Calculated properties

Task: estimate the DFT-r2SCAN result for HfSi₅N₈ (#82).
Answer: calculated smallest direct gap 4.037 eV